Calculations on RbAsF<sub>6</sub> (R-3) with PBE yield a heat of formation of -2.4 eV per atom.

Calculations on the (110) facet of Pt<sub>3</sub>Cs<sub>2</sub>S<sub>2</sub>Se<sub>2</sub> (Fmm2) (5.6 Å thin film) with PBEsol yield a calculated smallest direct gap of 0.307 eV.

Calculations on TiTaRuCo (P4mm) with PBE yield a minimum optical phonon frequency ω<sub>min</sub> at the Γ point (imaginary modes negative) of 127.2 cm-1.

With r2SCAN, we obtain for the (100) facet of In<sub>3</sub>PAsSb (Imm2) (4.4 Å thin film) a calculated E<sub>g</sub> of 1.3 eV.